Simulation summary

- Ti₂Mn₂Sn [Cmmm, No. 65]: r2SCAN + spin-orbit coupling MAE/V 0.85 MJ/m³, anisotropy energy E_ani 0.23 meV per magnetic atom, μ₀H_K 3.9 T, dimensionless magnetic hardness (κ) 1.88, BH_max limit 60 kJ/m³, spin magnetisation 0.55 T
- Nb₂VMo₈ [P1, No. 1]: r2SCAN meta-GGA elastic constant C45 -15.9 GPa, elastic constant C46 24.3 GPa, elastic constant C56 -0.1 GPa